Calculated properties

Within rev-vdW-DF2, the reaction Al(CH3CH(CH2)CH3)3* → Al(CH3CH(CH2)CH3)2* + CH3CH(CH2)CH3* on Al/Cu-terminated θ-CuAl2(101) is found to have an Al-C bond length in the transition state (breaking bond) of 2.10 Å, a transition-state imaginary-mode wavenumber with immobile slab atoms, sign dropped of 46 cm^-1, a net adsorbate charge at the transition state from Bader analysis of -0.20 e and a ΔE_ZPE‡ for the forward reaction of 0.01 eV.